Simulation summary

compound & case & method & remark & result \\
\hline
BAs (space group F-43m) doped with Se to 2.3×10²¹ cm⁻³ (6.25% substitution of As) & periodic charge-neutral doping, pristine r2SCAN lattice constants, SOC not included & DFT-r2SCAN & not checked against measurements & ΔE$_V$ on doping (host-core aligned) -0.145 eV; unfolded weight at the valence band edge E$_v$ 98 %; Se-projected weight of the valence-band edge 2.8 %; E$_C$(doped) − E$_C$(undoped) with the host cores aligned -0.162 eV; unfolded spectral weight of the conduction band minimum 97 %; percentage contribution of selenium to the conduction band minimum (CBM) 7.1 % \\
paraguanajuatite (Bi$_2$Se$_3$) & chlorine interstitial, dopant-favourable growth limit, μ_Cl − μ_Cl(elemental) = -1.36 eV & r2SCAN+rVV10 with HSE06 band edges & a lower state may be missing; not converged with the cell's size; not checked against measurements & formation energy E$_f$ of the defect with charge +1 for a Fermi level at the top of the valence band 1.51 eV \\
the reaction Ir(CH2CHCHCH2)(Cp)* → Ir(CH2CHCCH2)(Cp)* + H* on Ir(111) precovered with 1.9 (Cp) per nm² & 1.61 nm² cell & rev-vdW-DF2 & the layer has a lower arrangement that the search missed & C-H bond length in the transition state (breaking bond) 1.40 Å; magnitude of the TS imaginary frequency with the slab atoms held fixed 222 cm^-1; net adsorbate charge at the transition state from Bader analysis 0.00 e; ZPE(TS) − ZPE(reactant state) -0.17 eV \\
Si(110) with top-site H termination (one H per top Si atom) and 2.4 I per nm² substituted for H & 1.25 nm² surface cell & r2SCAN+rVV10 & this method missed its lab check on level shifts & highest occupied energy level in the top half of the slab with respect to vacuum -5.23 eV; LUMO level of the upper half of the slab relative to vacuum -4.00 eV \\
Au-doped Σ13 (320)[001] symmetric tilt grain boundary in fcc Cu & one impurity atom per 0.69 nm² & DFT-PBEsol & only its sign in r2SCAN was checked against measurements & Rice-Wang embrittlement energy per solute atom, signed negative for embrittlers and positive for cohesion enhancers, solute not redistributed after cleavage 0.10 eV \\
intermediate minimum on the potential energy surface for the gas-phase ligand exchange TaCl$_5$ + Ga(CH$_3$)$_3$ → Ta(CH$_3$)Cl$_4$ + Ga(CH$_3$)$_2$Cl & 2S+1 = 1, both reactant-side and product-side bonds present & r2SCAN-D4//ωB97X-D3(BJ) & not checked against measurements & ΔH(298 K) relative to separated reactants -46.5 kJ mol⁻¹ \\
amorphous In-Ga-Zn oxide (In:Ga:Zn = 1:4:1) & O atom (bonded to 3 Ga; 2.82 Å from the defect) at an O vacancy (charge +2; the missing O was bonded to 1 In and 3 Ga; nearest metals Ga at 2.1 Å, Ga at 2.2 Å, Ga at 2.3 Å, In at 2.5 Å and Ga at 3.1 Å) & LAK on r2SCAN geometries & such values missed their lab check; a learned potential made the glass; includes a lasting rearrangement of the glass & ¹⁷O quadrupolar coupling constant C_Q 5.69 MHz \\
Si$_2$H$_6$ adsorbed on CsCl-type RuSi(110), Ru/Si termination, F precoverage 12.3 nm⁻² & surface cell area 0.97 nm² & r2SCAN+rVV10//rev-vdW-DF2 & the same calculation in rev-vdW-DF2 missed its lab check on clean surfaces; the surface itself rearranges; the layer rearranges into a lower form than its reference; an adsorbed state may be short-lived; it may split as it lands; an adsorbate has partly split; the layer has a lower arrangement that the search missed; may include a further rebuilding of the surface; it binds differently on the clean surface & change in adsorption energy relative to the clean surface (positive = weaker binding) 2.68 eV \\